r2SCAN run on GaRh2NiSc4 in R-3m finished: mean Bader basin volume (Sc) = 10.7 Å³, mean Bader basin volume (Ni) = 19.6 Å³, mean Bader basin volume (Rh) = 25.6 Å³, mean Bader basin volume (Ga) = 21.8 Å³